{"formula": "Lu2CAt2", "sg": "P-3m1", "xc": "rVV10", "enthalpy of formation [eV/atom]": -0.89}
{"formula": "Co1 Fe2 Mn1 Ni2", "sg": "P4mm, tetragonal", "xc": "PET-OMat-S (machine-learned potential)", "enthalpy of formation [eV/atom]": -0.02}
{"formula": "Ag2 Ge1 K2 Se4", "sg": "Fddd, orthorhombic", "xc": "MACE-MPA-0 (machine-learned potential)", "enthalpy of formation [eV/atom]": -0.65}
{"formula": "O6 Pt2 Sn1", "sg": "C2/m, monoclinic", "xc": "SevenNet-0 (machine-learned potential)", "remark": "doubtful: it includes the strain energy of another functional's geometry", "enthalpy of formation [eV/atom]": -0.80}
{"formula": "Fe1 Pd1 Pt5", "sg": "Cm, monoclinic", "xc": "SCAN+rVV10", "remark": "doubtful: it includes the strain energy of another functional's geometry", "enthalpy of formation [eV/atom]": -0.18}
{"formula": "In1 Mg2 Ti3", "sg": "Amm2, orthorhombic", "xc": "r²SCAN", "enthalpy of formation [eV/atom]": 0.08}
{"formula": "Au1 Cl2 K1", "sg": "C2/m, monoclinic", "xc": "GGA-PBEsol", "enthalpy of formation [eV/atom]": -1.08}
{"formula": "ScOCl", "sg": "Pmmn", "experiment": "formation enthalpy = -957.3 kJ/mol (298 K)", "xc": "r2SCAN+D3(BJ)", "enthalpy of formation [eV/atom]": -3.32}
{"formula": "Cu4 Pd5 V1", "sg": "P4/mmm, tetragonal", "xc": "r²SCAN", "enthalpy of formation [eV/atom]": -0.16}
{"formula": "Co2 Nb1 Te3", "sg": "P2_1/m, monoclinic", "xc": "rVV10", "enthalpy of formation [eV/atom]": -0.21}
{"formula": "CaPS3", "sg": "C2/m", "xc": "DFT-LDA", "enthalpy of formation [eV/atom]": -1.13}
{"formula": "Br6 Ge1 Rb1 Sc1", "sg": "P312, trigonal", "xc": "DFT-LDA", "remark": "doubtful: it includes the strain energy of another functional's geometry", "enthalpy of formation [eV/atom]": -1.64}
{"formula": "Ag2 Ge1 Mg1 Te4", "sg": "I-42m, tetragonal", "xc": "HSE", "enthalpy of formation [eV/atom]": -0.37}
{"formula": "KLiNb2O6", "sg": "R3", "xc": "SevenNet-0+D3(BJ) (machine-learned potential)", "enthalpy of formation [eV/atom]": -2.48}
{"formula": "Sr2AlGaP4O16", "sg": "C2/m", "xc": "r²SCAN", "enthalpy of formation [eV/atom]": -2.64}
{"formula": "aluminum oxychloride (AlOCl)", "sg": "Pca2_1, orthorhombic", "case": "nanosheet, thickness 1 layer", "xc": "rVV10", "enthalpy of formation [eV/atom]": -2.53}
{"formula": "Pb3SnSe2Te2", "sg": "Cm", "xc": "PET-OMat-S (machine-learned potential)", "enthalpy of formation [eV/atom]": -0.45}
{"formula": "Al6 Eu2 Mg1 Zn1", "sg": "C222, orthorhombic", "xc": "GGA-PBEsol", "enthalpy of formation [eV/atom]": -0.28}
{"formula": "Ge6 Ta1 Ti2", "sg": "C222, orthorhombic", "xc": "WC", "remark": "doubtful: it includes the strain energy of another functional's geometry", "enthalpy of formation [eV/atom]": -0.45}
{"formula": "Mg6 S5 Se1", "sg": "Pm, monoclinic", "xc": "GGA-PBEsol", "enthalpy of formation [eV/atom]": -1.38}
{"formula": "potassium thiotellurite (K2TeS3)", "sg": "P2_1/c, monoclinic", "xc": "LAK", "remark": "doubtful: it includes the strain energy of another functional's geometry", "enthalpy of formation [eV/atom]": -0.96}
{"formula": "MgAg2Cu", "sg": "Fm-3m", "xc": "MACE-MPA-0 (machine-learned potential)", "enthalpy of formation [eV/atom]": -0.08}
{"formula": "Cu1 Ga3 Ge1", "sg": "P3_121, trigonal", "xc": "GGA-PBEsol", "enthalpy of formation [eV/atom]": -0.02}
{"formula": "Ba3 Ca1 Co2 N2 Na2", "sg": "Fmmm, orthorhombic", "xc": "GGA-PBEsol", "enthalpy of formation [eV/atom]": -0.19}
{"formula": "Al5 Ir6 Zr1", "sg": "Cmmm, orthorhombic", "xc": "r²SCAN", "enthalpy of formation [eV/atom]": -1.01}
{"formula": "HfSTe", "sg": "P2/m", "case": "sheet, 1 layer", "xc": "r2SCAN+rVV10", "enthalpy of formation [eV/atom]": -1.33}
{"formula": "Sr3NiAl3Ge2", "sg": "P-62m", "xc": "MACE-MPA-0 (machine-learned potential)", "enthalpy of formation [eV/atom]": -0.39}
{"formula": "Bi1 In1 Rh1", "sg": "F-43m, cubic", "xc": "MACE-MPA-0 (machine-learned potential)", "enthalpy of formation [eV/atom]": -0.25}
{"formula": "Ni2CuIn", "sg": "I-4m2", "xc": "BLYP", "remark": "doubtful: it includes the strain energy of another functional's geometry", "enthalpy of formation [eV/atom]": 0.08}
{"formula": "Be1 Mg2 S1 Se1 Te1", "sg": "Cm, monoclinic", "xc": "GGA-PBEsol", "enthalpy of formation [eV/atom]": -0.94}
{"formula": "Z-phase NbCrN", "xc": "GGA-PBEsol", "enthalpy of formation [eV/atom]": -0.90}
{"formula": "Ba1 Bi2 Zn2", "sg": "I4/mmm, tetragonal", "xc": "MS-B86bl", "remark": "doubtful: it includes the strain energy of another functional's geometry", "enthalpy of formation [eV/atom]": -0.41}